Simulation summary

Compound	Symmetry	System	Functional	Remark	Result
unsupported (011) nanosheet comprising 8 cationic layers of orthorhombic Pca21-Hf0.5Zr0.5O2	-	polar axis c, Hf and Zr in alternate planes, at -1.5% biaxial strain, with 1 × (OH⁻ added on the positive face and H⁺ added on the negative face) per 36 Å² cell	LDA on r²SCAN+rVV10 geometries	not checked against measurements; the bare film is only metastable	energy change from the bare film (per pair of charges put on the faces, taking up H2O, negative if favorable) -3.206 eV
rutile GeO2	-	cadmium dopant on a germanium site, net spin 1 μB at charge -1 and 0 μB at charge -2	r2SCAN	such energies were too low in their lab check	vertical emission energy if radiative (electron capture at charge -1) 0.90 eV; vertical photoionization energy (electron release from charge -2) 2.23 eV; vertical emission energy if radiative (hole capture at charge -2) 0.27 eV; vertical photoionization energy (hole release from charge -1) 1.61 eV
Ta	P42/mnm, tetragonal	interstitial chromium diffusion	PBEsol on r²SCAN geometries	not checked against measurements; activation energies built on it missed their lab check	migration barrier (along [001]) 1.25 eV; migration barrier (in all three dimensions) 1.40 eV
H2O2-mediated Si–O bond scission in the SiO2 model cluster SiF3-OSiH3 in water without cleavage of the etchant's O–O bond	-	3 further explicit waters, etchant at 1 mol/L, associative path	r²SCAN-D4/SMD//B3LYP-D4	this method missed its lab check	Gibbs energy of the third intermediate relative to the separated reactants (adduct, 25 °C) 40.3 kJ/mol; Gibbs energy of the fourth transition state relative to the separated reactants (Si-O breaks, 25 °C) 50.2 kJ/mol; Gibbs energy of the product complex relative to the separated reactants (25 °C) 29.4 kJ/mol
amorphous InGaZnO_x (In/Ga/Zn molar ratio 1/2/1)	-	Ga atom (bonded to 4 O; 4.00 Å from the defect) at interstitial H (charge -1; as a hydroxyl; nearest metals Ga at 2.3 Å, Ga at 2.4 Å, In at 2.5 Å, Ga at 2.6 Å and In at 2.9 Å)	LAK on r²SCAN geometries	such values missed their lab check; a learned potential made the glass; metals trap two of the electrons, and in HSE06 such forms are almost never as stable as charge +1; includes a lasting rearrangement of the glass	quadrupole coupling C_Q of ⁷¹Ga 12.9 MHz
aqueous cleavage of the Si-N bond of Si(SiH3)3-NHSiH3 (a cluster model of silicon-rich nitride) by HF with H3O⁺	-	3 further explicit waters, etchant at 1 mol/L, its parts already together, associative path	PBE0-D3(BJ)/SMD//B3LYP-D4	this method missed its lab check; ωB97M-V's Si-N barriers are far below those from measured etch rates	Gibbs energy barrier at 25 °C (largest rise from the reactants or any minimum reached first) 24.5 kJ/mol; log10 of the Eyring rate per bond in s⁻¹ (25 °C, 1 mol/L of preassociated etchant) 8.5
aqueous oxidation of the Si-Si bond of SiH(OH)-SiH2 in the ring SiH(OH)(SiH2)5 (a cluster model of amorphous silicon) by H2O2	-	3 further explicit waters, etchant at 1 mol/L, multistep oxidation	ωB97M-V/C-PCM//B3LYP-D4	this method missed its lab check; the change with temperature is unreliable	log10 of the Eyring rate per bond in s⁻¹ (80 °C, 1 mol/L of etchant) -3.0
[Cd(C6H4O2)2(H2O)2]²⁻(aq)	-	distorted trigonal bipyramidal, singlet, ligand bound by 3 phenolic O; ligand, in any protonation state: catecholate	B3LYP-D4/C-PCM with no outer waters	-	highest harmonic wavenumber 3806 cm-1
dissociation of adsorbed AlH(CH3)2 into adsorbed AlH(CH3) and CH3 on Al-terminated Al3Ta(110) with 17.9 preadsorbed Ta atoms per nm²	-	1.4 nm² cell	harmonic transition-state theory on optB88-vdW//rev-vdW-DF2	the same calculation in rev-vdW-DF2 missed its lab check on clean surfaces' barriers; it may split as it lands; the barrier may be too high, as the path starts above the reactants' lowest state; further bonds break past the saddle	log10 of the forward rate constant in s⁻¹ (200 °C) 10.0; log10 of the forward rate constant in s⁻¹ (300 °C) 10.6; log10 of the forward rate constant in s⁻¹ (400 °C) 11.0
Al(hfac)(CH3)2 adsorbed on Rh(100)	-	hfac: hexafluoroacetylacetonate	RPBE//rev-vdW-DF2	the same calculation in rev-vdW-DF2 missed its lab check	adsorption energy (negative if bound) 0.16 eV; formation energy (against Al(s), CH4(g), H2O(g), HF(g) and H2(g)) 11.21 eV
diamond cubic Si	Fd-3m	Au on Si's site next to Bi on Si's site, charge -1, spin 1/2, about C1 symmetry, nucleus: Bi with 3 Si at 2.62 Å and 1 Au at 2.78 Å, part of the defect, 3.81 Å from the atom with the most spin	DD-PBE0 on HSE06 geometries	-	net spin on the atom (in its Voronoi cell) 0.007 electrons
formation of solid Ti5Si4 via 5 Ti(N(CH3)2)4(g) + 4 SiCl4(g) → Ti5Si4(s) + 20 CH3NCH2(g) + 2 H2(g) + 16 HCl(g)	-	-	RPBE//rev-vdW-DF2	this method missed its lab check, putting depositions too far uphill	electronic reaction energy 31.80 eV; reaction free energy with each gas at 1 bar (200 °C) 8.40 eV; reaction free energy with each gas at 1 bar (300 °C) 4.22 eV; reaction free energy with each gas at 1 bar (400 °C) 0.02 eV
BN	P63/mmc, hexagonal	layered hexagonal structure, in shear on (10-10) along [-12-10], other stresses relaxed	rev-vdW-DF2	past the first instability in r2SCAN+rVV10	true shear stress (at 24.5% shear strain) 73.5 GPa; true shear stress (at 28% shear strain) 80.6 GPa; true shear stress (at 31.5% shear strain) 86.0 GPa; true shear stress (at 35% shear strain) 89.3 GPa; true shear stress (at 38.5% shear strain) 90.4 GPa; true shear stress (at 42% shear strain) 88.9 GPa
amorphous gallium zinc oxide with an atomic Ga:Zn ratio of 5:1	-	O atom (bonded to 3 Ga at 1.88 to 1.89 Å) (the lower in coupling of 2 such), defect-free, quenched sample 6	r²SCAN with semicore states	such values missed their lab check; a learned potential made the glass	quadrupole coupling C_Q of ¹⁷O 5.68 MHz
reactant-complex minimum on the gas-phase potential energy surface for the oxidative addition Mo(C6H6)(CO)2 + CH3OH → MoH(C6H6)(CH3O)(CO)2	-	singlet	PBE0-D3(BJ)//ωB97X-D3(BJ)	not checked against measurements	enthalpy at 298 K relative to the separated reactants -85.1 kJ/mol
the gas-phase dissociative ionization e⁻ + Ti(NHtBu)(OMe)3 → Ti(OMe)3⁺ + NHtBu + 2 e⁻	-	-	ωB97M-V//ωB97X-D3(BJ)	not checked against measurements	thermochemical threshold energy at 0 K 9.92 eV
surface reaction NH3* → NH2* + H* over Ru(10-15) at a chd coverage of 1.2 per nm²	-	1.69 nm² cell, chd: 1,3-cyclohexadiene	r²SCAN+rVV10//rev-vdW-DF2	the same calculation in rev-vdW-DF2 missed its lab check on clean surfaces' barriers; any barrier to entering the layer is left out	energy of the transition state relative to the gas-phase reactant -0.26 eV
O-site F in amorphous In-Ga mixed oxide ([In]:[Ga] = 1:1)	-	at an O site originally bonded to Ga at 1.84 Å, Ga at 1.86 Å, In at 2.08 Å	HISS	a learned potential made the glass; not checked against measurements; one site in one model	Fermi level, counted upwards from the conduction band minimum, at which the ion takes two electrons and parts into a neutral O vacancy and a distant ion (charge +1) 0.40 eV
AlH2(EtCp) adsorbed on Al-terminated NiAl(100)	-	-	optB88-vdW//rev-vdW-DF2	the same calculation in rev-vdW-DF2 missed its lab check on binding energies; an adsorbate's ring lies on the surface, and has nearly left its metal	harmonic free energy of adsorption at 10 Pa (200 °C) -1.96 eV; harmonic free energy of adsorption at 10 Pa (300 °C) -1.62 eV; harmonic free energy of adsorption at 10 Pa (400 °C) -1.28 eV
atomic S on the Ti(0001) surface	-	1.9 S atoms/nm², most stable site	RPBE on rescaled rev-vdW-DF2 geometries	the same calculation in rev-vdW-DF2 missed its lab check on pure metals; magnetic, but relaxed without spin	adsorption energy (S taken from gaseous H2S minus H2, negative if exothermic) -2.98 eV
the aqueous cleavage of the Hf-O bond of HfF3-OHf(OH)3 (a cluster model of HfO2) by acid hydrolysis with H3O⁺	-	3 further explicit waters, etchant at 1 mol/L, hydrolysis	B3LYP-D4/C-PCM	this method missed its lab check; the metal has fewer neighbors than in many solids, so may react far more easily than its film; the metal may hold too few waters; ωB97M-V's barriers on metals are below measured ones; forms with a further bridge, which can be much lower, were left out	Gibbs energy rise at 25 °C (between the two points that set ωB97M-V's barrier) 60.8 kJ/mol
bixbyite In2O3	Ia-3	Ir on In's site, charge +2, spin 1, on the In site with 6 O at a mean 2.18 Å, about Ci symmetry, nucleus: In with 6 O at 2.12 to 2.28 Å, 3.37 Å from the atom with the most spin, mean of 2 alike	PBEsol on HSE06 geometries	the isotropic part lacks core polarization	isotropic ¹¹⁵In hyperfine coupling a -25.5 MHz; axial ¹¹⁵In hyperfine coupling b (A∥ = a + 2b) 0.35 MHz
Ge(100)-2×1 with both atoms of every dimer capped by a single H	-	reaction Ge-H* + ZrCl4 → Ge-ZrCl3* + HCl (ligand exchange on a hydrogen-ended surface), 1.28 nm² cell	HSE06-D3(BJ)//r²SCAN+rVV10	not checked against measurements	activation barrier (from the adsorbed state) 1.40 eV; transition-state energy (relative to the separated reactants) 0.58 eV; reverse barrier (from the adsorbed products) 0.21 eV; overall barrier (largest rise from any state to a later one, desorption included) 1.62 eV
MgO	Fm-3m	Zr on Mg's site, charge 0, spin 1, about D4h symmetry, nucleus: O with 6 Mg at 2.09 to 2.11 Å, 4.71 Å from the atom with the most spin, mean of 8 alike	DD-PBE0 on HSE06 geometries	-	isotropic ¹⁷O hyperfine coupling a -0.56 MHz; axial ¹⁷O hyperfine coupling b (A∥ = a + 2b) -0.14 MHz; quadrupole coupling eQVzz/h of ¹⁷O 0.20 MHz; net spin on the atom (in its Voronoi cell) 0.001 electrons
ZnTe (F-43m) with Li on 3.12% of the Zn sites (5.6×10²⁰ cm⁻³)	-	periodic array of neutral dopants, at the undoped r2SCAN+rVV10 lattice, no spin-orbit coupling	LAK on r²SCAN geometries	not checked against measurements	dopant scattering potential for holes (rms matrix element times cell volume, between states 0.52 Å⁻¹ apart and 0.21 eV from the band edge) 26 eV Å³
amorphous gallium zinc oxide (Ga:Zn = 2:1 in atomic ratio) with interstitial oxygen	-	mean over 3 sites with 1 Ga + 3 Zn around the defect's anion	HSE06	a learned potential made the glass; not checked against measurements; a lower hop is often missed	lowest single-hop barrier (charge -2, the spare oxide ion moves on) 0.80 eV
isolated Ir(ads) at step B (triangular microfacet) of Pd(111)	-	-	transition-state theory on r²SCAN+rVV10 with PBEsol's prefactor	this method missed its lab check on barriers; the adatom is metastable, as it's lower once it enters or rearranges the surface; the slab's magnetism may be an artefact	rate per path of hopping on the terrace (25 °C) 6.7e+10 s⁻¹
Mo–O bond-breaking reaction with two HF in aqueous etching of MoO3, modeled by the MoO2(OH)-OMoO2OH cluster	-	3 further explicit waters, etchant at 1 mol/L, its parts already together, an alternative to the lowest path found, a path on which the metal first binds the new group	ωB97M-V/C-PCM//B3LYP-D4	this method missed its lab check; the metal has fewer neighbors than in many solids, so may react far more easily than its film; the metal may hold too few waters; ωB97M-V's barriers on metals are below measured ones; forms with a further bridge, which can be much lower, were left out	Gibbs energy barrier at 25 °C (largest rise from the reactants or any minimum reached first) 36.5 kJ/mol
clean NiSi(010) (Pnma setting, b the shortest axis)	-	surface Ni atom (bonded to 4 Si, and to C and Zn of the adsorbate; 0.3 Å above the adsorbate-free surface's top heavy atom) beside intact adsorbed ZnEt2, coverage 0.44 per nm²	r²SCAN on r²SCAN+rVV10 geometries	the thin slab distorts; the surface is metastable, as it has a lower form; at best metastable, as a reacted form is lower	Bader charge of Ni (ground state) -0.32 e; Bader charge of Ni (with the core hole, counting its charge) 0.02 e
vapour-phase abstraction Al(CH3CH(CH3)O)(CH3)2 + Cl → Al(CH3C(CH3)O)(CH3)2 + HCl	-	-	ωB97X-D3(BJ)	-	reaction entropy at 298 K and 1 bar 27.7 J/(mol K); zero-point contribution to the reaction enthalpy -18.8 kJ/mol
AlN	-	titanium dopant on an aluminum site paired with an oxygen dopant on a nitrogen site, charge +1, spin 1/2, about Cs symmetry, nucleus: Al with 4 N at 1.89 to 1.90 Å, 3.18 Å from the atom with the most spin, mean of 2 alike	r²SCAN on HSE06 geometries	-	quadrupole coupling eQVzz/h of ²⁷Al 1.27 MHz; net spin on the atom (in its Voronoi cell) 0.004 electrons
am-Ga2O3	-	defect-free, quenched sample 8	r²SCAN ΔSCF	such values missed their lab check; a learned potential made the glass	change in the mean binding-energy difference O 1s less Ga 2p (relative to crystalline β-Ga2O3) -0.12 eV